* near-interface O dangling bond bonded to two Hf for a-HfO2 on 1L-WSe2, 1.2 Å into the a-HfO2 from interface 2: HSE06+D3(BJ) (remark: one site in one model; one charge is only metastable; this method missed its lab check) thermodynamic charge transition level ε(+1/0) relative to the valence band maximum of monolayer WSe2 -0.01 eV, thermodynamic charge transition level ε(+1/-1) relative to the valence band maximum of monolayer WSe2 -0.35 eV, thermodynamic charge transition level ε(0/-1) relative to the valence band maximum of monolayer WSe2 -0.69 eV
* terminal O atom attached to only one Al near the a-Al2O3/monolayer WSe2 heterointerface, 1.2 Å into the a-Al2O3 from interface 2: HSE06+D3(BJ) (remark: one site in one model; one charge is only metastable; the glass itself may hold the carrier; not converged with the cell's size; this method missed its lab check) thermodynamic charge transition level ε(+1/0) relative to the valence band maximum of monolayer WSe2 -0.77 eV, transition level below conduction band of monolayer WSe2 (+1/0) 2.52 eV, Et − Ev (+1/0), a-Al2O3 1.45 eV, depth of the (+1/0) defect level below the conduction band edge of amorphous Al2O3 3.99 eV